DFT results

formula & case & theory & remark & result \\
\hline
bare cubic TaN(100), distorted & surface Ta atom (bonded to 5 N and H, and to C of the adsorbate; 0.7 Å below the adsorbate-free surface's top heavy atom) beside intact adsorbed SiMe2(NMe2)2, coverage 0.65 per nm² & r2SCAN ΔSCF on r2SCAN+rVV10 geometries & its lab check passed, but had no case like this; the thin slab distorts; the surface is metastable, as it has a lower form; partly dissociated, with a bond stretched by over 18%; the slab is probably too thin, so it may be 0.4 eV off & ΔE_B(Ta 4f7/2) relative to the substrate line -0.19 eV; initial-state contribution to the Ta 4f7/2 core-level shift relative to the substrate peak -0.31 eV; final-state contribution to the Ta 4f7/2 core-level shift relative to the substrate peak 0.12 eV \\
amorphous SiO2 bearing 4.1 OH groups per square nanometer & Ta atom (in Cl2Ta; bonded to 2 Cl, and to 3 O of the surface) of the adsorbed product of the step O-H* + (O)2TaCl3* → (O)3TaCl2* + HCl (earlier: TaCl5 binds at O-H and loses Cl as HCl, then the grafted group loses Cl as HCl to another O-H), adsorbed at a surface density of 0.69 × 10¹⁴ per cm² & r2SCAN ΔSCF on r2SCAN+rVV10 geometries & not checked against measurements; one small patch, and a learned potential made the glass; the surface is metastable, as it has a lower form; the product may have lower forms; less sure for a transition metal in a compound & ΔBE(Ta 4f7/2) vs. gas-phase TaCl5 (reference Ta bonded to 5 Cl) -0.57 eV; initial-state part of BE(Ta 4f7/2) − BE(4f7/2 of Ta bonded to 5 Cl in TaCl5 gas) -0.17 eV; screening contribution to the Ta 4f7/2 binding energy shift with respect to Ta bound to 5 Cl atoms in gaseous TaCl5 -0.40 eV \\
amorphous InGaZnO4 bearing 6.9 OH groups per square nanometer & Ta atom (in Cl4Ta; bonded to 4 Cl, and to 2 O of the surface) of reacted TaCl5 (split into Cl4Ta (on In and O) and Cl (on Ga)), adsorbed at a surface density of 0.86 × 10¹⁴ per cm² & r2SCAN ΔSCF on r2SCAN+rVV10 geometries & not checked against measurements; one small patch, and a learned potential made the glass; the surface is metastable, as it has a lower form; other products may be lower; less sure for a transition metal in a compound & ΔBE(Ta 4f7/2) vs. gas-phase TaCl5 (reference Ta bonded to 5 Cl) -2.51 eV; initial-state part of BE(Ta 4f7/2) − BE(4f7/2 of Ta bonded to 5 Cl in TaCl5 gas) -1.40 eV; screening contribution to the Ta 4f7/2 binding energy shift with respect to Ta bound to 5 Cl atoms in gaseous TaCl5 -1.11 eV \\